compound	case	method	remark	result
a Si dangling bond (backed by three O) near the interface of SiO2 on Si0.75Ge0.25(110) strained to Si	4.3 Å into the amorphous SiO2 from interface 2, total charge 0, reaction: Si-Cl + H2O → Si-OH + HCl	r2SCAN+rVV10	one path at one site in one model; an end point may not be fully relaxed; not checked against measurements	E(initial) w.r.t. isolated passivated site (q = 0) + gas-phase H$_{2}$O -0.36 eV; TS energy vs. isolated neutral passivated site + H$_{2}$O(g) 0.62 eV; final-state energy minus the summed energies of the separate neutral passivated site and gas-phase H$_{2}$O molecule 0.11 eV
threefold-coordinated Si atom bonded to two Si and one O, close to the HfO$_{2}$/Si(001) interface	0.4 Å into the Si from interface 1, the upper (001) face of Si against HfO2, total charge 0, reaction: Si-F + H2O → Si-OH + HF	r²SCAN	one path at one site in one model; an end point may not be fully relaxed; not checked against measurements	E(initial) w.r.t. isolated passivated site (q = 0) + gas-phase H$_{2}$O -0.07 eV; final-state energy minus the summed energies of the separate neutral passivated site and gas-phase H$_{2}$O molecule 0.60 eV
Si dangling bond backed by three C near the nitrided SiO$_{2}$/4H-SiC interface on the polar faces	0.7 Å into the 4H-SiC from interface 1, the Si face, (0001), of 4H-SiC against nitrided SiO2, total charge 0, reaction: Si-F + H2O → Si-OH + HF	r²SCAN	one path at one site in one model; an end point may not be fully relaxed; the path dips below its start; not checked against measurements	E(initial) w.r.t. isolated passivated site (q = 0) + gas-phase H$_{2}$O 0.29 eV
Si dangling bond back-bonded to three Si atoms near the HfSiO$_{4}$/Si(001) interface	0.5 Å into the Si from interface 2, the lower (001) face of Si against HfSiO4, total charge 0, reaction: Si-H + H2O → Si-OH + H2	HISS	one path at one site in one model; an end point may not be fully relaxed; not checked against measurements	E(initial) w.r.t. isolated passivated site (q = 0) + gas-phase H$_{2}$O 0.03 eV; TS energy vs. isolated neutral passivated site + H$_{2}$O(g) 1.47 eV; final-state energy minus the summed energies of the separate neutral passivated site and gas-phase H$_{2}$O molecule -0.39 eV
a Si dangling bond (backed by three Si) near the interface of Al2O3 on Si(001)	0.5 Å into the Si from interface 2, the lower (001) face of Si against Al2O3, total charge 0, reaction: among the atoms of Si-Cl + H2O, a step that breaks Si-Cl, Al-O and O-H and forms Si-O, Al-Cl and O-H	r2SCAN+rVV10	one path at one site in one model; not checked against measurements	E(initial) w.r.t. isolated passivated site (q = 0) + gas-phase H$_{2}$O -0.09 eV